Simulation summary

compound & case & method & remark & stable charge state at the VBM of amorphous InGaZn4O7 [e] & equilibrium charge state at EF = EC in a-InGaZn4O7 [e] \\
\hline
oxygen vacancy near the a-HfO2/a-InGaZn4O7 interface & 4.0 Å into the amorphous InGaZn4O7 from interface 2, at a site bonded to 1 Ga + 2 Zn & TASK & one site in one model; shallow levels aren't counted; includes a wider rearrangement of the stack; a lower structure may be missing & 2 & 0.00 \\